Computed values

Compound; Symmetry; Theory; D(E) averaged from about 0.2 eV below to about 0.2 eV above E_F [states/eV per atom]; ⟨v_F⟩ [10⁵ m/s]
RhZn2Ga; P4/mmm; SCAN; 0.370; 8.217